formula	symmetry	method	energy of formation [eV per atom]
Hf6Rh5Zn	Immm	r²SCAN	-0.76
Bi4O4Se3	Amm2, no. 38	r²SCAN	-0.90
Cs2Ag2USe4	C2/m, no. 12	r2SCAN+rVV10	-1.18
Zr3IrAl3	Cmcm, no. 63	r²SCAN	-0.66
K2PuHfO6	Fm-3m, no. 225	r2SCAN+U	-2.86
CaZnGe	P6_3/mmc, no. 194	r²SCAN	-0.60
KBi2Cl7	P-1, no. 2	r2SCAN+rVV10	-1.47
CsCd2MnI8	P-1, no. 2	r2SCAN+U+rVV10	-0.78